DFT results

PBEsol ΔSCF on r2SCAN+rVV10 geometries predicts that an O atom (bonded to H and C, and to Hf of the surface; donating an H bond to O) of intact adsorbed iPrOH on fluorinated monoclinic HfO2(001) surface with 7.6 bridging F atoms per nm² (θ = 0.95 nm⁻²) (remark: its lab check passed, but had no case like this; one of several forms of this termination; the surface is metastable, as it has a lower form) has an O 1s core-level binding energy (CLBE, from the surface's pre-adsorption vacuum level, aligned to one measured peak) of 538.86 eV and an O 1s BE shift from the substrate signal of 2.34 eV.

RPBE ΔSCF on r2SCAN+rVV10 geometries gives an O atom (bonded to C, and to Pt of the surface; accepting an H bond from O) of intact adsorbed acetylacetone (enol) on clean Pt(111) surface (θ = 0.94 nm⁻²) (remark: its lab check passed, but had no case like this) a binding energy of the O 1s photoemission line (zero at the Fermi level, calibrated using one measured line) of 530.27 eV.

HSE06 ΔSCF on r2SCAN+rVV10 geometries gives an O atom (bonded to C, and to Cu of the surface) of intact adsorbed acetic acid on clean Cu2O(111) (θ = 0.81 nm⁻²) (remark: its lab check passed, but had no case like this; another termination may be more stable; the surface is metastable, as it has a lower form; includes a rearrangement of the slab) an O 1s core-level binding energy (CLBE, from the surface's pre-adsorption vacuum level, aligned to one measured peak) of 538.05 eV and an O 1s BE shift from the substrate signal of 2.38 eV.

PBEsol ΔSCF on r2SCAN+rVV10 geometries predicts that a surface O atom (bonded to 3 Zr, and to Si of the adsorbate; 0.8 Å below the adsorbate-free surface's top heavy atom) beside intact adsorbed Si(OEt)4 on hydroxylated monoclinic ZrO2(-111), with 4.5 bridging OH per nm² (coverage 0.75 per nm²) (remark: its lab check passed, but had no case like this; a bond of the surface opens) has an O 1s core-level binding energy (CLBE, from the surface's pre-adsorption vacuum level, aligned to one measured peak) of 535.69 eV and an O 1s BE shift from the substrate signal of 0.86 eV.